Calculated properties

DFT-LDA run on HfZrSe2Te2 (P2/m), sheet, 2 layers finished: work function = 5.24 eV
r2SCAN meta-GGA run on Sc6In2CN (Fm-3m), Cd_In defect, 1 in 8 finished: substitution energy = 0.79 eV
DFT (PBE) run on europium yttrium selenide (EuY2Se4) (I-42d), neutral V_Eu defect, 28-atom cell finished: mean outward shift of the defect site's first shell of neighbours = 0.043 Å, largest shift of a host atom = 0.134 Å
DFT (PBE) run on magnesium ruthenium nitride (MgRuN2) (R3m), (11-20) face, 6.5 Å film finished: surface energy = 0.61 J/m2
DFT (PBEsol) run on polar orthorhombic ZrO2, (100) face, 13.3 Å film finished: electron affinity = 3.65 eV; vs expt.: ZrO2 (phase not stated): electron affinity 2.5 eV
PBEsol+D3 run on rock-salt GaN (Fm-3m), (001) face, 8.4 Å film (remark: doubtful: it includes the strain energy of another functional's geometry) finished: surface energy = 1.38 J/m2
PET-MAD-S 1.6+D3(BJ) (machine-learned potential) run on GaBAl2As2Sb2 (Cm), (010) face, 6.0 Å film finished: surface energy = 0.84 J/m2
r2SCAN meta-GGA run on calcium magnesium fluoride (CaMgF4) (I4_1md), Cu_Ca defect, 1 in 4 finished: lattice constant a = 6.814 Å, lattice constant c = 6.562 Å, mean distance from the doped site to its 6 nearest neighbours = 2.081 Å, change in volume per atom = -4.254 %